Simulation summary

Cl-atom loss on electron ionization of gaseous IrCl2Br2 (products: IrClBr2⁺ + Cl + 2 e⁻)
functional: ωB97M-V//ωB97X-D3(BJ)
remark: not checked against measurements; a ground state's spin is unsure
thermochemical onset at 0 K: 11.61 eV

the gas-phase ion-pair formation e⁻ + WOCl → WO⁺ + Cl⁻ + e⁻
functional: PBE0-D3(BJ)//ωB97X-D3(BJ)
remark: not checked against measurements
thermochemical onset at 0 K: 8.93 eV

the gas-phase dissociative ionization e⁻ + HfCpMe3 → HfMe3⁺ + Cp + 2 e⁻
functional: PBE0-D3(BJ)//ωB97X-D3(BJ)
remark: not checked against measurements
thermochemical onset at 0 K: 10.75 eV

gas-phase dissociative ionization e⁻ + ZrCl(OMe)2 → Zr(OMe)2⁺ + Cl + 2 e⁻
functional: ωB97M-V//ωB97X-D3(BJ)
remark: not checked against measurements
thermochemical onset at 0 K: 11.22 eV

gas-phase dissociative ionization e⁻ + TaF5(py) → TaF5⁺ + pyridine + 2 e⁻, py: pyridine
functional: ωB97M-V//ωB97X-D3(BJ)
remark: not checked against measurements
thermochemical onset at 0 K: 14.83 eV

gas-phase dissociative ionization e⁻ + V(iPr)Cl3 → VCl3 + iPr⁺ + 2 e⁻
functional: ωB97M-V//ωB97X-D3(BJ)
remark: not checked against measurements
thermochemical onset at 0 K: 8.78 eV

the gas-phase dissociative ionization e⁻ + Ga(O)Me → GaO⁺ + CH3 + 2 e⁻
functional: ωB97M-V//ωB97X-D3(BJ)
remark: not checked against measurements
thermochemical onset at 0 K: 12.68 eV

gas-phase ion-pair formation e⁻ + CuCp(SMe2) → CuCp⁻ + Me2S⁺ + e⁻
functional: PBE0-D3(BJ)//ωB97X-D3(BJ)
remark: not checked against measurements; a structure keeps a stray imaginary mode
thermochemical onset at 0 K: 9.25 eV

polar dissociation of an isolated Si(NH2)2 molecule to Si(NH2)⁺ and NH2⁻ by electron impact
functional: CCSD(T)//ωB97X-D3(BJ)
remark: not checked against measurements
thermochemical onset at 0 K: 10.36 eV

the gas-phase ion-pair formation e⁻ + IrBr4 → IrBr3⁺ + Br⁻ + e⁻
functional: PBE0-D3(BJ)//ωB97X-D3(BJ)
remark: not checked against measurements; a ground state's spin is unsure
thermochemical onset at 0 K: 7.67 eV

the gas-phase dissociative ionization e⁻ + IrClBr2 → IrBr2⁺ + Cl + 2 e⁻
functional: B2GP-PLYP-D3(BJ)//ωB97X-D3(BJ)
remark: not checked against measurements; a ground state's spin is unsure
thermochemical onset at 0 K: 12.12 eV

gas-phase electron-impact dissociative ionization Al(SiH3)Cl + e⁻ → Cl⁺ + Al(SiH3) + 2e⁻
functional: r2SCAN-D4//ωB97X-D3(BJ)
remark: not checked against measurements
thermochemical onset at 0 K: 17.15 eV

the gas-phase ion-pair formation e⁻ + Ta(O)Me → TaMe⁺ + O⁻ + e⁻
functional: CCSD(T)//ωB97X-D3(BJ)
remark: not checked against measurements
thermochemical onset at 0 K: 13.62 eV

dissociative attachment (e + SnI → Sn⁻ + I, gas phase)
functional: PBE0-D3(BJ)//ωB97X-D3(BJ)
remark: not checked against measurements
thermochemical onset at 0 K: 1.58 eV

gas-phase dissociative electron attachment e⁻ + HfCpBr → HfBr + Cp⁻
functional: ωB97M-V//ωB97X-D3(BJ)
remark: not checked against measurements; a ground state's spin is unsure; spin-contaminated
thermochemical onset at 0 K: 2.90 eV

ion-pair dissociation of gaseous CrS into Cr⁺ and S⁻ by electron impact
functional: PBE0-D3(BJ)//ωB97X-D3(BJ)
remark: not checked against measurements
thermochemical onset at 0 K: 8.08 eV

the gas-phase dissociative electron attachment e⁻ + Si(NH2)(NMe2)2 → Si(NH2)(NMe2) + NMe2⁻
functional: B2GP-PLYP-D3(BJ)//ωB97X-D3(BJ)
remark: not checked against measurements
thermochemical onset at 0 K: 1.41 eV

dissociative attachment process e + ZrF(OH) → F + Zr(OH)⁻ in the gas phase
functional: r2SCAN-D4//ωB97X-D3(BJ)
remark: not checked against measurements; a ground state's spin is unsure
thermochemical onset at 0 K: 6.26 eV

the gas-phase dissociative electron attachment e⁻ + SiMe(OH)3 → Si(OH)3 + CH3⁻
functional: PBE0-D3(BJ)//ωB97X-D3(BJ)
remark: not checked against measurements
thermochemical onset at 0 K: 4.06 eV

the gas-phase dissociative ionization e⁻ + C2F5CH2OH → CF3CFCH2OH + F⁺ + 2 e⁻, parent molecule: 2,2,3,3,3-pentafluoro-1-propanol
functional: ωB97M-V//ωB97X-D3(BJ)
thermochemical onset at 0 K: 22.50 eV

reaction Mo(C6H6)(CO)(g) + e⁻ → Mo(C6H6)(g) + CO⁺(g) + 2e⁻
functional: ωB97M-V//ωB97X-D3(BJ)
remark: not checked against measurements
thermochemical onset at 0 K: 16.01 eV

gas-phase dissociative ionization e⁻ + SiF3(dmp) → SiF2(dmp) + F⁺ + 2 e⁻, dmp: 3-dimethylaminopropyl
functional: B2GP-PLYP-D3(BJ)//ωB97X-D3(BJ)
remark: not checked against measurements
thermochemical onset at 0 K: 24.17 eV

the gas-phase ion-pair formation e⁻ + NEt3 → CH3CH2N(CH2CH2)CH2CH3⁺ (rearranged) + H⁻ + e⁻, parent molecule: triethylamine
functional: ωB97M-V//ωB97X-D3(BJ)
remark: not checked against measurements
thermochemical onset at 0 K: 7.89 eV

O⁻ formation from gaseous RuOBr3 by electron-induced ion-pair dissociation, leaving RuBr3⁺
functional: r2SCAN-D4//ωB97X-D3(BJ)
remark: not checked against measurements; a ground state's spin is unsure
thermochemical onset at 0 K: 11.95 eV

the gas-phase ion-pair formation e⁻ + AlMe2(OAc) → AlMe2⁺ + OAc⁻ + e⁻
functional: ωB97M-V//ωB97X-D3(BJ)
remark: not checked against measurements
thermochemical onset at 0 K: 8.92 eV

gas-phase ion-pair formation e⁻ + WEtF5 → WF5⁻ + C2H5⁺ + e⁻
functional: B2GP-PLYP-D3(BJ)//ωB97X-D3(BJ)
remark: not checked against measurements
thermochemical onset at 0 K: 7.79 eV

gas-phase DI process e⁻ + Pt(CO)4 → 2e⁻ + Pt(CO)3⁺ + CO
functional: B2GP-PLYP-D3(BJ)//ωB97X-D3(BJ)
remark: not checked against measurements
thermochemical onset at 0 K: 9.40 eV

gas-phase dissociative electron attachment e⁻ + dioxane → C4H7O2 (SMILES [CH]1COCCO1) + H⁻, parent molecule: 1,4-dioxane
functional: B2GP-PLYP-D3(BJ)//ωB97X-D3(BJ)
remark: not checked against measurements
thermochemical onset at 0 K: 3.51 eV

the gas-phase dissociative ionization e⁻ + APTES → Si(OEt)3⁺ + NH2CH2CH2CH2 + 2 e⁻, parent molecule: (3-aminopropyl)triethoxysilane
functional: ωB97M-V//ωB97X-D3(BJ)
remark: not checked against measurements
thermochemical onset at 0 K: 9.83 eV

the gas-phase dissociative electron attachment e⁻ + HfCl2(OH)2 → HfCl(OH)2 + Cl⁻
functional: CCSD(T)//ωB97X-D3(BJ)
remark: not checked against measurements
thermochemical onset at 0 K: 1.77 eV

the gas-phase ion-pair formation e⁻ + W(CO)4(OH2) → W(CO)4⁻ + H2O⁺ + e⁻
functional: B2GP-PLYP-D3(BJ)//ωB97X-D3(BJ)
remark: not checked against measurements
thermochemical onset at 0 K: 11.71 eV

gas-phase dissociative electron attachment e⁻ + GaMeCl2 → GaMeCl⁻ + Cl
functional: CCSD(T)//ωB97X-D3(BJ)
remark: not checked against measurements
thermochemical onset at 0 K: 2.48 eV